{"formula": "AuAg2", "sg": "I4/mmm", "xc": "HSE", "DOS near EF (about ±0.4 eV) [states/eV per atom]": 0.247}
{"formula": "TiZr₃HfN₅", "sg": "I4mm", "case": "O atom occupying a N lattice site (next to 1 Hf, 1 Ti and 4 Zr), dopant: O, 4%", "xc": "r²SCAN+SOC", "DOS near EF (about ±0.4 eV) [states/eV per atom]": 0.362}
{"formula": "NbW7", "sg": "P4/mmm", "case": "Ti substituting for W (site 4 of 4), 1 in 28", "xc": "GGA-PBEsol", "DOS near EF (about ±0.4 eV) [states/eV per atom]": 0.416}
{"formula": "In₂ZnSr₂", "sg": "C2/m", "xc": "r²SCAN+D3(BJ)", "DOS near EF (about ±0.4 eV) [states/eV per atom]": 0.617}
{"formula": "Y₈GeP₃Se₄", "sg": "R3̄m", "case": "Cl atom occupying a P lattice site, substitution level 1/6", "xc": "GGA-PBEsol", "DOS near EF (about ±0.4 eV) [states/eV per atom]": 0.331}
{"formula": "Sn₂In₂AuSb", "sg": "R3̄m", "case": "neutral missing In atom, 24 atoms per supercell", "xc": "r²SCAN", "remark": "doubtful", "DOS near EF (about ±0.4 eV) [states/eV per atom]": 0.457}
{"formula": "D03-ordered AlFe₃", "case": "Ni atom occupying an Al lattice site, substitution level 1/8", "xc": "r²SCAN", "DOS near EF (about ±0.4 eV) [states/eV per atom]": 0.741, "degree of spin polarisation around EF [%]": -54.62, "total spin moment per cell [Bohr magnetons]": 61.9, "largest local magnetic moment (spin contribution) [Bohr magnetons]": 2.815}
{"formula": "Sr3NbAl2O9", "sg": "P-3m1", "case": "La substituting for Sr (site 2 of 2), 11.1% La", "xc": "GGA-PBEsol", "DOS near EF (about ±0.4 eV) [states/eV per atom]": 0.311}